Simulation summary

At the binary-encounter-Bethe (BEB) theory on Hartree-Fock orbitals with an ωB97M-V threshold level, gaseous TeF5 (name: tellurium pentafluoride) (remark: not checked against measurements) shows a maximum total electron-impact ionization cross section of 7.56 Å² and an incident electron energy at maximum ionization cross section of 122 eV.

At the HSE06 ΔSCF on r²SCAN+rVV10 geometries level, an O atom (in C2H5O3Zn; bonded to O and C) of the adsorbed product of the step O-ZnEt* + O3 → O-Zn(CH2CH2-OOOH)* (earlier: ZnEt2 binds at O-H and loses Et as C2H6) on hydroxyl-covered wurtzite-type ZnO(0001) bearing 5.6 bridge-bonded OH groups per square nanometer (areal coverage of 0.92 per square nanometer) (remark: not checked against measurements; the slab has an unscreened polarization field; the product may have lower forms; less sure, as electrons probably drifted into a level that the hole pulls down) shows an O 1s XPS chemical shift referenced to the O-bonded O atom of gas-phase O3 of -4.52 eV.